DFT results

Crystal & System & Theory & Remark & Result \\
\hline
gaseous CdO & name: cadmium monoxide & PBE0-D3(BJ)//ωB97X-D3(BJ) & not checked against measurements; the neutral has a lower form & vertical ionization energy 8.54 eV; adiabatic ionization energy 8.51 eV; adiabatic electron affinity 2.02 eV \\
wurtzite Al0.67Sc0.33N(0001) capacitor with Zr-terminated ZrB2(0001) electrodes under short-circuit boundary conditions & thickness 8 cation layers, zigzag-chain ordering of the minority cation, ZrB2 in the AlB2 structure strained to the film's in-plane lattice, single domain, abrupt interfaces & r²SCAN+rVV10 & not checked against measurements; carriers spilled into the film in r2SCAN+rVV10, so barriers and fields reflect a pinned band edge, not the interface & out-of-plane polarization in the film's middle as a share of the bulk's 108 % \\
PF3 adsorbate on CoSi2(111), Si-terminated & - & r²SCAN+rVV10//rev-vdW-DF2 & the same calculation in rev-vdW-DF2 missed its lab check & adsorption energy (negative if bound) -1.69 eV; formation energy (against HF(g), PH3(g) and H2(g)) -3.09 eV \\
am-Al2O3 with 7.2 F per nm² of surface & reaction Al* + TMEDA(g) → Al(TMEDA)* (TMEDA = tetramethylethylenediamine) at a top Al atom (originally bonded to 2 O and 2 F), surface area of 1.11 nm² per cell & ωB97M-V//r²SCAN+rVV10 & not checked against measurements; one patch of a glass that a learned potential made; the surface is metastable, as it has a lower form & reaction energy of the ligand's uptake -2.31 eV \\